First-principles data

At the r2SCAN level, Co6AlAgCu6 (Pm) (remark: doubtful: it includes the strain energy of another functional's geometry) shows an alloy formation enthalpy from the R3m parent compounds Co3AgCu3 and Co3AlCu3 of -24.69 meV/atom.